With HSE06, we obtain for a neutral vacant Ge site (10-fold site) in Ti2SiGe3 (space group C222) (36-site supercell, all Δμ = 0 relative to the elemental phases) (remark: doubtful: it includes the strain energy of another functional's geometry) a defect formation enthalpy ΔHf of 1.72 eV.
With SCAN, we obtain for a neutral P vacancy (site 6 of 6) in In2Ga2P3As (space group Pm) (32-atom cell) a calculated electronic gap between occupied and empty levels of 0.000 eV.
With PET-MAD-S 1.6 (machine-learned potential), we obtain for Au3In3BiSb2 (space group P3m1) a volume of 25.6 Å3/atom.
Calculations on the (110) beta-Ni2P2O7 surface (9.9 Å thick film) with vdW-DF-cx (remark: not the ground state) yield a largest single-site spin moment (m_max) of 1.629 μB.
With HISS, we obtain for the (11-20) C40 VSi2 surface (7.5 Å thick film) a D(E) averaged from about 0.2 eV below to about 0.2 eV above EF of 0.336 states/eV per atom.
With HSE06, we obtain for Rh4InSe8 (space group I-4m2) a D(E) averaged from about 0.4 eV below to about 0.4 eV above EF of 0.474 states/eV per atom.
With HSE06, we obtain for a neutral Rh-on-In antisite in RhPt5In2 (space group Pbam) (32-atom cell) a D(E) averaged from about 0.4 eV below to about 0.4 eV above EF of 0.673 states/eV per atom.
Calculations on substitutional Nb on the Sc site in ScRhAu2 (space group P4/mmm) (1 out of 8) with r²SCAN yield an a of 3.987 angstrom, a cell parameter along the c axis of 4.173 angstrom, an average distance from the impurity site to the 12 nearest atoms of 2.836 angstrom and a volume change per atom of 0.257 %.
With PBEsol, we obtain for the (001) surface of In2GaAlSe6 (space group C2/c) (5.3 Å film) a calculated band gap of 1.31 eV.
With TM, we obtain for substitutional Ti on the Nb site in Nb2Cr3Fe (space group R-3m) (1 out of 8) a D(E) averaged from about 0.4 eV below to about 0.4 eV above EF of 1.074 states/eV per atom, an electron spin polarization in an energy window around EF of 18.43 %, a total magnetic moment per cell of 9.994 μB and a largest single-site spin moment (m_max) of 1.841 μB.
With WC, we obtain for the (110) surface of CdSnO2 (space group P21/m) (8.3 Å film) a calculated band gap of 1.17 eV.
Calculations on the (100) HfGeO4 surface (space group P-42_1m) (4.6 Å thick film) with MACE-MPA-0 (machine-learned potential) yield a surface energy σ of 0.76 J/m2.
With PBEsol, we obtain for Cr3FeCo4 (space group Fmm2) a formation energy of -0.02 eV/atom.
Calculations on the (010) surface of TiWNi2Si2 (space group P21/m) (9.0 Å film) with HSE06 yield an E_vac − EF of 4.69 eV.
With HSE06, we obtain for the (11-20) NiAs-type TiS surface (14.4 Å thick film) a D(E) averaged from about 0.2 eV below to about 0.2 eV above EF of 0.430 states/eV per atom.
With PBEsol, we obtain for the (001) BaNiGa2 surface (space group Cmcm) (14.1 Å thick film) a surface energy σ of 0.97 J/m2.
With r²SCAN+SOC, we obtain for the neutral Sn self-interstitial in Au2CuSn4 (space group C2/m) (supercell size: 28 atoms) a D(E) averaged from about 0.4 eV below to about 0.4 eV above EF of 0.364 states/eV per atom.
With rev-vdW-DF2, we obtain for W2RuPt (space group I4/mmm) (remark: doubtful: it includes the strain energy of another functional's geometry) a formation energy of -0.16 eV/atom.
Calculations on CdS (space group R3m) with HSE06 yield a formation energy of -0.79 eV/atom. Experiment gives CdS (P63mc) a formation enthalpy of -161.9 kJ/mol (single crystal, 298 K).
Calculations on the (11-20) TlCdSbCl6 surface (space group P312) (3.4 Å thick film) with r²SCAN yield an ionization potential (IP) of 6.86 eV.
Calculations on Ca2H3Br (space group P-3m1) with PBEsol yield a stiffness matrix element C44 of 31.55 GPa, an isotropic Poisson ratio (VRH) of 0.229, a speed of sound (longitudinal, polycrystalline) of 5.265 km/s, an isotropic aggregate VS of 3.122 km/s and a θD from elastic constants of 422.6 K.
Calculations on a neutral vacant O site (next to 1 Si) in HfSn2SiO8 (space group Immm) (24-site supercell, all Δμ = 0 relative to the elemental phases) with HSE06 yield a defect formation enthalpy ΔHf of 3.99 eV.
Calculations on substitutional Sc on the Sn site in stannite Cu2HgSnTe4 (1 out of 4) with r²SCAN+D3(BJ)-ATM yield an energy of substitution of -1.98 eV.
With HISS, we obtain for substitutional Cu on the Au site in BaAu2Sn (space group P6_3/mmc) (dopant: Cu, 25%) a D(E) averaged from about 0.4 eV below to about 0.4 eV above EF of 0.309 states/eV per atom.
With r²SCAN, we obtain for the (001) surface of CaNi4Si6 (space group I-42m) (4.2 Å film) a calculated band gap of 0.00 eV.
With r²SCAN, we obtain for Cu substituting for Ni (site 2 of 4) in RhCo5Ni4 (space group P1) (1 in 12) a D(E) averaged from about 0.4 eV below to about 0.4 eV above EF of 0.957 states/eV per atom, an electron spin polarization in an energy window around EF of -69.57 %, a total magnetic moment per cell of 38.83 μB and a largest single-site spin moment (m_max) of 2.013 μB.
Calculations on Pt6Ni2Al (space group C2/m) with r²SCAN yield an a of 8.444 angstrom, a lattice parameter b of 3.889 angstrom, a cell parameter along the c axis of 8.060 angstrom, a ρ of 17.12 g/cc, a ⟨dNN⟩ of 2.594 angstrom and a cell angle beta (conventional cell) of 105.4 degrees.
With LDA (VWN), we obtain for the (100) YHfSb surface (space group P4/nmm) (8.5 Å thick film) a D(E) averaged from about 0.2 eV below to about 0.2 eV above EF of 1.193 states/eV per atom.
Calculations on the (0001) VIr3 surface (space group P6_3/mmc) (8.6 Å thick film) with BLYP yield an E_vac − EF of 4.84 eV.
With r²SCAN, we obtain for the (110) surface of MgTiZn2 (space group Fm-3m) (4.5 Å film) a surface energy σ of 1.17 J/m2.
With PET-OMAD-S (machine-learned potential), we obtain for substitutional Au on the Ru site (site 1 of 2) in Hf5Ru3 (space group P4/mmm) (1 out of 12) an energy of substitution of 0.32 eV.
Calculations on substitutional Ag on the Ti site in L12 TiAl3 (1 out of 8) with PET-OMAD-S (machine-learned potential) yield an energy of substitution of 1.77 eV.